DFT results

Within rev-vdW-DF2//r2SCAN+rVV10, an inhibitor layer of butanoic acid (bound by nPrCOOH → C4H7O2* + ½ H2) on clean Ru(0001) (slab cell with a surface area of 1.57 nm²) (remark: r2SCAN+rVV10 missed its lab check on layers' densities and losses) is found to have a saturation uptake per unit area, until sites run out or further molecules gain over 1.3 eV less than the first of 6.3 molecules per nm². An inhibitor layer of (dimethylamino)dimethyl(octyl)silane (bound by SiMe2(nOct)(NMe2) + H* → SiC10H23* + C2H7N) on a-SiO2 with a surface OH coverage of 4.1 per nm² (slab cell with a surface area of 1.45 nm²) was studied in rev-vdW-DF2//r2SCAN+rVV10 (remark: r2SCAN+rVV10 missed its lab check on layers' densities and losses; one patch of a glass that a learned potential made; the slab has a lower form), where its saturation uptake per unit area, until sites run out or further molecules gain over 0.6 eV less than the first equals 2.8 molecules per nm². Within r2SCAN+rVV10, an inhibitor layer of acetic acid (bound by AcOH + OH* → C2H3O2* + H2O) on Ru(0001) surface covered by disordered RuO2 with 3.8 OH/nm² (Ru native-oxide model) (slab cell with a surface area of 1.57 nm²) (remark: this method missed its lab check on layers' densities and losses; one patch of a glass that a learned potential made; sensitive to the site) is found to have a saturation uptake per unit area, until sites run out or further molecules gain over 1.6 eV less than the first of 3.8 molecules per nm². Within r2SCAN+rVV10, an inhibitor layer of methoxytrimethylsilane (bound by SiMe3(OMe) → SiC4H11O* + ½ H2) on clean Mo(110) (slab cell with a surface area of 1.54 nm²) (remark: this method missed its lab check on layers' densities and losses) is found to have a saturation uptake per unit area, until sites run out or further molecules gain over 0.9 eV less than the first of 2.6 molecules per nm².